rhombohedral LiHSe (lithium hydroselenide) in R3m; PBEsol; density ρ 3.159 g/cm³; mean NN distance 1.826 Å; lattice parameter a 4.232 Å; unit cell dimension c 8.838 Å; ⟨d_NN⟩ (Li site, 3-fold coordination) 2.486 Å
monoclinic Au₂Ge₃Mg₂SiSr₂ in C2; r²SCAN; density ρ 6.704 g/cm³; mean NN distance 2.695 Å; lattice parameter a 6.191 Å; length of lattice vector b 11.16 Å; unit cell dimension c 6.195 Å; interaxial angle β in the conventional cell 90.39 deg
tetragonal AgAs₂Ga₃Se₂ in P4̄m2; r²SCAN; density ρ 5.439 g/cm³; mean NN distance 2.471 Å; lattice parameter a 3.993 Å; unit cell dimension c 11.97 Å; ⟨d_NN⟩ (Ga site, 4-fold coordination) 2.448 Å
trigonal Ga₅InPSb₅ in P3m1; r²SCAN; density ρ 5.379 g/cm³; mean NN distance 2.601 Å; lattice parameter a 4.294 Å; unit cell dimension c 21.33 Å; ⟨d_NN⟩ (Sb site, 4-fold coordination) 2.669 Å
monoclinic NP₃Sr₄ in Cm; r²SCAN; density ρ 3.030 g/cm³; mean NN distance 2.578 Å; lattice parameter a 14.31 Å; length of lattice vector b 4.406 Å; unit cell dimension c 8.003 Å; interaxial angle β in the conventional cell 96.34 deg
tetragonal AsOCl (arsenic(III) oxychloride) in P4/nmm; HSE06+D3; density ρ 4.379 g/cm³; mean NN distance 2.324 Å; lattice parameter a 3.489 Å; ⟨d_NN⟩ (As site, 4-fold coordination) 2.073 Å
cubic C₂P₄Si in Pn3̄m; r²SCAN; density ρ 0.844 g/cm³; mean NN distance 1.705 Å; lattice parameter a 8.848 Å; first-shell ⟨d⟩ at the P site 1.620 Å
HfZrLiZn in P4mm; r²SCAN; density ρ 7.823 g/cm³; mean NN distance 2.855 Å; lattice parameter a 3.301 Å; unit cell dimension c 6.663 Å; ⟨d_NN⟩ (Li site, 14-fold coordination) 3.056 Å
orthorhombic Ag₂BaCa₃Ir₂N₂ in Fmmm; r²SCAN; density ρ 7.048 g/cm³; mean NN distance 2.446 Å; lattice parameter a 7.529 Å; length of lattice vector b 10.31 Å; unit cell dimension c 10.76 Å; average bond length from Ba to its 2 closest atoms 2.808 Å
monoclinic Be₂CdSe₄Zn in Pc; r²SCAN; density ρ 5.059 g/cm³; mean NN distance 2.315 Å; lattice parameter a 6.404 Å; length of lattice vector b 6.693 Å; unit cell dimension c 10.12 Å; interaxial angle β in the conventional cell 129.2 deg
anatase-type tin(IV) oxide; r²SCAN; density ρ 6.134 g/cm³; mean NN distance 2.055 Å; lattice parameter a 3.999 Å; unit cell dimension c 10.20 Å; ⟨d_NN⟩ (Sn site, 5-fold coordination) 2.059 Å [measured: SnO2 (cassiterite, P42/mnm): density = 7 g/cm³ (synthetic)]
monoclinic MgNb₂S₆ in C2/m; PBEsol; density ρ 2.971 g/cm³; mean NN distance 2.294 Å; lattice parameter a 12.01 Å; length of lattice vector b 4.366 Å; unit cell dimension c 8.714 Å; interaxial angle β in the conventional cell 100.0 deg
tetragonal AlNaSnTe₄ in I4̄; r²SCAN; density ρ 4.287 g/cm³; mean NN distance 2.719 Å; lattice parameter a 7.050 Å; unit cell dimension c 10.59 Å; average bond length from Te to its 2 closest atoms 2.699 Å
Fr2CuAgTiSe4 in C222; HSE06; density ρ 5.857 g/cm³; mean NN distance 2.737 Å; lattice parameter a 6.325 Å; length of lattice vector b 14.71 Å; unit cell dimension c 5.981 Å; ⟨d_NN⟩ (Se site, 3-fold coordination) 2.527 Å
rhombohedral HgMg₂Se₄Zn in R3m; r²SCAN; density ρ 5.000 g/cm³; mean NN distance 2.543 Å; lattice parameter a 4.197 Å; unit cell dimension c 41.17 Å; ⟨d_NN⟩ (Se site, 4-fold coordination) 2.573 Å
trigonal Ga₃PSb₂ in P3m1; r²SCAN; density ρ 5.168 g/cm³; mean NN distance 2.504 Å; lattice parameter a 4.183 Å; unit cell dimension c 10.26 Å; ⟨d_NN⟩ (Sb site, 4-fold coordination) 2.610 Å